Simulation summary

AlGa [P4/mmm] | DFT (r2SCAN) | mean density of states in a window of roughly ±0.2 eV centred on EF: 0.347 states/eV per atom | average Fermi velocity: 15.87 10⁵ m/s